Compound  Symmetry  System  Theory  Remark  Result
SrHfO3  No. 62  Ce_{Sr} center, under the most favorable growth conditions for the defect  r2SCAN with HSE06 band edges  further charges may be stable  formation energy for E_F in the middle of the band gap -1.58 eV
HfZrO4  Pc  Al on Hf's site next to Si on Hf's site, an ordered alloy  HSE06  the host may rearrange around Al_Hf–Si_Hf(+1); the host may rearrange around Al_Hf–Si_Hf(+2)  ε(2+/1+) − E_v 0.66 eV; E_c − ε(2+/1+) 4.92 eV
GeV4S8(110) surface  No. 216  terminated by S over a half layer of S and V  r²SCAN  -  scalar surface stress ½ Tr f (positive if tensile) 0.6 N/m
TeSe5  No. 5  Cl_{Se} center, Wyckoff position 4c at (0.11, 0.62, 0.82), growth conditions giving the defect its lowest formation energy  r2SCAN+rVV10 with HSE06 band edges  -  formation energy for E_F in the middle of the band gap 1.26 eV